DFT results

We ran r²SCAN+U on LiNiO4V(110) [P4122] and found that its γ_surf is 0.9 J m-2.

We ran isotropic Eliashberg theory in r²SCAN on Mo4N3 [Imm2] and found that its isotropic Eliashberg T_c is 10.9 K.

When GeO8Ti3 [C222] is calculated with r2SCAN, the net magnetic moment μ is 0.0 μB per atom.

We ran r2SCAN on Cd2O6SbSc [R3] and found that its D_calc is 6.64 g/cc, its formation energy ΔE_cp relative to the most competing phases is -11 meV per atom and its E_coh per atom is 4.65 eV/atom.